constrained RPA (on r2SCAN's bands without spin) gives Na2NbSe3 (P-1) a Hund's exchange JH of the frontier d bands from constrained RPA of 0.23 eV, a U/W (cRPA, frontier d bands) of 0.87 and a Hubbard parameter U of the frontier d bands in the constrained random-phase approximation of 1.8 eV. constrained RPA (on r2SCAN's bands without spin) gives cubic SrVO3 (Pm-3m) a Hund's exchange JH of the frontier d bands from constrained RPA of 0.44 eV, an energy cost of moving an electron between two ions divided by the hopping broadening of its orbitals of 1.05, a U/W (cRPA, frontier d bands) of 1.47 and a Hubbard parameter U of the frontier d bands in the constrained random-phase approximation of 3.7 eV. constrained RPA (on r2SCAN's bands without spin) predicts that Li2 Nb1 O6 Ru1 (R3) has a Hund's exchange JH of the frontier d bands from constrained RPA of 0.21 eV, an energy cost of moving an electron between two ions divided by the hopping broadening of its orbitals of 2.28, a U/W (cRPA, frontier d bands) of 1.98 and a Hubbard parameter U of the frontier d bands in the constrained random-phase approximation of 2.1 eV. constrained RPA (on r2SCAN's bands without spin) gives K1 O3 Tc1 (Pm-3m) a Hund's exchange JH of the frontier d bands from constrained RPA of 0.27 eV, an energy cost of moving an electron between two ions divided by the hopping broadening of its orbitals of 0.50, a U/W (cRPA, frontier d bands) of 0.65 and a Hubbard parameter U of the frontier d bands in the constrained random-phase approximation of 2.5 eV.